PbCsI₂Br [Pmmm], started as P21/m by DFT (PBEsol) => energy relative to the Pmmm structure -0.24 meV/atom